K3Sm2ErSe6 (C2/m)
functional: r²SCAN+rVV10
heat of formation: -2.0 eV/atom

Cu₂RhSe₄ (P2/m, #10)
functional: DFT (r2SCAN)
heat of formation: -0.3 eV/atom

TlCaI3 (Cmcm)
functional: r²SCAN+rVV10
heat of formation: -1.4 eV/atom

C₂TeY₄ (Cmcm, #63)
functional: DFT (r2SCAN)
heat of formation: -0.8 eV/atom